Q: What does EV93 give for SrHfS3 (space group Cmcm)?
A: The m$_e$* is 0.37 m0.

Task: estimate the r²SCAN result for CaPdSi$_3$ (space group Cmmm, no. 65).
Answer: calculated band-gap energy 0.00 eV

Q: What does r²SCAN+rVV10 give for IrCu7 (space group P-6m2)?
A: The density of states within about 0.2 eV of the Fermi energy is 0.409 states/eV per atom.

Q: What does HSE give for TlBr$_2$I (space group P6$_3$/mmc, no. 194)?
A: The calculated lowest direct band-gap energy E$_{dir}$ is 2.870 eV, the C11 is 9.39 GPa, the C12 is 7.22 GPa, the C13 is 9.67 GPa, the C33 is 20.17 GPa and the C44 is 0.22 GPa.

Q: What does PET-OMAD-S (machine-learned potential) give for In$_2$GaBN$_4$ (space group I-42m, no. 121)?
A: The volume is 11.5 Å^3/atom.

Task: estimate the optPBE-vdW result for Sr$_2$ZrBiO$_6$ (space group P2$_1$/c, no. 14) (remark: doubtful: it includes the strain energy of another functional's geometry).
Answer: formation energy per atom -2.78 eV per atom

Q: What does MACE-MPA-0 (machine-learned potential) give for Fe$_2$As$_2$O$_7$ (space group P2$_1$/c, no. 14) (remark: doubtful: it relaxed to a cell whose proportions differ from the given one's by over 8%)?
A: The lowest q = 0 optical phonon frequency ν$_{opt}$ (minus sign if imaginary) is 41.17 1/cm.

Q: What does MACE-MPA-0 (machine-learned potential) give for Nb$_2$V$_2$B$_3$ (space group C2/m, no. 12) (remark: without LO-TO splitting)?
A: The highest Γ-point phonon frequency is 628 1/cm.

Task: estimate the DFT-LDA result for C$_{14}$H$_8$Se$_2$ (space group Pbca, no. 61).
Answer: orientationally averaged effective hole mass (harmonic average) 1.812 m0

Q: What does SevenNet-0 (machine-learned potential) give for Mo15Co (space group Pm-3m) (+0.75% uniaxial strain along [111])?
A: The energy relative to the unstrained structure is 0.076 meV per atom and the uniaxial stress (tension positive) is 0.215 GPa.

Task: estimate the MS-B86bl result for TiVPtTe$_6$ (space group Cm, no. 8).
Answer: magnetic moment per atom 0.21 μ_B/atom

Q: What does HSE give for GeBi$_4$Se$_7$ (space group P-3m1, no. 164)?
A: The calculated band-gap energy is 0.85 eV.

Task: estimate the HSE result for Pd$_3$Fe$_7$ (space group C2/m, no. 12).
Answer: density of states within about 0.2 eV of the Fermi energy 0.334 states/eV per atom, spin polarization around the Fermi energy -40.17 % and largest local spin magnetic moment μ$_{spin}$ 3.332 μ_B

Task: estimate the GGA-PBEsol result for ScAuPd (space group P4/mmm, no. 123).
Answer: volume 17.1 Å^3/atom

Q: What does r²SCAN give for PdAg$_3$Au$_3$In$_5$ (space group P3m1, no. 156)?
A: The density of states within about 0.4 eV of the Fermi energy is 0.367 states/eV per atom.

Q: What does r²SCAN give for iron monophosphide (space group I4/mmm, no. 139)?
A: The density of states within about 0.4 eV of the Fermi energy is 0.778 states/eV per atom, the VRH shear modulus G is 49.43 GPa, the VRH Young's modulus is 128.8 GPa, the largest local spin magnetic moment μ$_{spin}$ is 2.711 μ_B, the Poisson's ratio (Hill) is 0.303 and the polycrystalline longitudinal elastic wave velocity v$_l$ is 5.761 km/s.
Measurements on FeP (Pnma) find an ordered moment of 0.46 μB (for Fe, 4.2 K, Fe I site).